First-principles data

## LiScSeS (P-6m2), 1 + 1 superlattice
DFT-HSE06 results
theoretical bandgap energy: 1.8 eV

## BiSbTe3, sheet
PBEsol+D3(BJ) results
theoretical bandgap energy: 0.8 eV

## MgZnSnSiO6 (R3), 2:2 superlattice
HSE06@PBE results
theoretical bandgap energy: 4.4 eV

## zirconium(IV) chloride (ZrCl4) (P2/c)
PBE+D3(BJ) results
theoretical bandgap energy: 3.6 eV